As1 Mg1 O1 Y1 (P4/nmm, tetragonal)
functional: DFT (PBEsol)
hole mass (harmonic mean over directions): 0.455 m_e
shear modulus (Hill average): 36.56 GPa
Young's modulus (Hill average): 94.25 GPa
elastic constant C11: 160.4 GPa
elastic constant C12: 40.25 GPa

Ge1 O1 Rb1 (I4/mmm, tetragonal)
functional: r2SCAN+rVV10
volume: 25.8 Å³/atom